Within RPBE//rev-vdW-DF2, the reaction Rh(EtCp)(chd)* → Rh(chd)* + (EtCp)* on Rh(111) precovered with 1.3 (EtCp) per nm² (1.57 nm² cell, chd: 1,3-cyclohexadiene) (remark: the path may rise further; any barrier to entering the layer is left out; only an estimate, as no saddle converged) is found to have an E_a,app (from the gas-phase reactant) of 1.79 eV.
the reaction Ru(PhEt)(chd)* → Ru(cyclo[CH2CHCHCHCHCH])(PhEt)* + H* on Ru(10-15) precovered with 1.2 PhEt per nm² (1.69 nm² cell, PhEt: ethylbenzene, chd: 1,3-cyclohexadiene) was studied in rev-vdW-DF2 (remark: this method missed its lab check on clean surfaces' barriers), where its E_a,app (from the gas-phase reactant) equals -4.94 eV and its transition-state destabilisation relative to the clean surface, both energies referenced to the gas (positive = less stable) equals 0.31 eV.